Simulation summary

fluorine transfer from adsorbed Ta(NH2)F5 to the N-terminated ε-TaN(10-11) surface to form adsorbed Ta(NH2)F4 by harmonic transition-state theory on r2SCAN+rVV10//rev-vdW-DF2 (remark: the same calculation in rev-vdW-DF2 missed its lab check on barriers; the path may not begin at the reactant's pose; the saddle is mainly another motion than the bond's breaking) => log10 of the backward rate constant in s⁻¹ (300 °C, per site at unit coverages) -2.4